DFT results

Our DFT code (r2SCAN) gives WS₂ containing 10^20.4 Nb atoms/cm³, grown at 1000 °C and anion richness 0.85 (0 = anion-poor, 1 = anion-rich) a decimal logarithm of the hole number density per cubic centimetre of 20.40 and a supersaturation (μ − μ_sat) of -0.289 eV.
Our DFT code (r2SCAN) gives GaAs, doped with 10^19.62 cm⁻³ Be, grown at 725 °C with anion share 0 a decimal logarithm of the hole number density per cubic centimetre of 19.62, a log10 of the compensating charge density in cm⁻³ of 13.82 and a supersaturation (μ − μ_sat) of 0.0353 eV.
Our DFT code (r2SCAN) predicts that Al-doped 4H-SiC (N_Al = 10^20.7 cm⁻³, T_growth = 2200 °C, anion share = 0.9) has a decimal logarithm of the hole number density per cubic centimetre of 20.70, an acceptor level measured from the valence-band edge of 0.160 eV and a supersaturation (μ − μ_sat) of 0.0636 eV.
VASP (PBEsol) predicts that GaAs containing 10^20.46 Zn atoms/cm³, grown at 900 °C and anion richness 0.72 (0 = anion-poor, 1 = anion-rich) has a decimal logarithm of the hole number density per cubic centimetre of 20.46, a log₁₀ solid solubility (cm⁻³) of 20.86 and a supersaturation (μ − μ_sat) of -0.282 eV.
VASP (PBEsol with hybrid band edges) gives magnesium-doped InP containing 15 mol% GaP, with a dopant concentration of 10^19.2 cm⁻³, after growth in 10^−1.5 bar of hydrogen at 725 °C and anion share 0 followed by annealing at 375 °C a decimal logarithm of the hole number density per cubic centimetre of 17.04, a log₁₀ solid solubility (cm⁻³) of 18.83 and a supersaturation (μ − μ_sat) of 0.0512 eV.
HSE (33% exact exchange) defect energies with mass action predicts that phosphorus-doped ZnTe containing 3 mol% MgTe, with a dopant concentration of 10^18 cm⁻³, after growth in 10^−1 bar of hydrogen at 500 °C and anion share 0.25 followed by annealing at 450 °C has a decimal logarithm of the hole number density per cubic centimetre of 17.81, a log10 of the compensating charge density in cm⁻³ of 14.13 and a supersaturation (μ − μ_sat) of -0.0448 eV.
Our DFT code (r2SCAN) predicts that a crystal of CuInS₂ with lithium doping of 10^20.7 per cm³, thermally annealed at 400 °C following 950 °C growth at anion share 1 and copper share 1 under hydrogen at 10^−2 bar (remark: hydrogen from H2 or its compound with the anion, whichever gives it the lower chemical potential) has a decimal logarithm of the hole number density per cubic centimetre of 21.04, a log10 of the compensating charge density in cm⁻³ of 17.94 and a supersaturation (μ − μ_sat) of -0.570 eV.
HSE (25% exact exchange in Si, 33% in Ge) defect energies with mass action predicts that gallium-doped silicon grown at 900 °C with a dopant concentration of 10^20 cm⁻³ has a decimal logarithm of the hole number density per cubic centimetre of 20.00, a log10 of the compensating charge density in cm⁻³ of 14.61 and a supersaturation (μ − μ_sat) of 0.242 eV.
Our DFT code (r2SCAN) gives CdTe containing 10^16.65 Sb atoms/cm³, grown at 1000 °C and anion richness 0.2 (0 = anion-poor, 1 = anion-rich) a decimal logarithm of the hole number density per cubic centimetre of 17.65, a log10 of the compensating charge density in cm⁻³ of 15.76 and a supersaturation (μ − μ_sat) of -1.13 eV.
HSE (33% exact exchange) defect energies in mass action predicts that SnS containing 10^18.5 Tl atoms/cm³, grown at 300 °C and anion richness 1 (0 = anion-poor, 1 = anion-rich) has a decimal logarithm of the hole number density per cubic centimetre of 18.52, a log10 of the compensating charge density in cm⁻³ of 12.76 and a supersaturation (μ − μ_sat) of -0.0965 eV.
Our DFT code (r2SCAN) gives ZnTe, doped with 10^18 cm⁻³ As and 10^18.5 cm⁻³ Al, grown at 1000 °C with anion share 0.66 a decimal logarithm of the hole number density per cubic centimetre of 18.88, an acceptor level measured from the valence-band edge of 0.0447 eV, a log₁₀ solid solubility (cm⁻³) of 20.05 and a supersaturation (μ − μ_sat) of -0.515 eV.
Our DFT code (r2SCAN) gives GaSe containing 10^17.5 Zn atoms/cm³, grown at 600 °C and anion richness 0 (0 = anion-poor, 1 = anion-rich) a decimal logarithm of the hole number density per cubic centimetre of 16.93, an acceptor level measured from the valence-band edge of 0.149 eV, a log10 of the compensating charge density in cm⁻³ of 15.48 and a supersaturation (μ − μ_sat) of -0.0710 eV.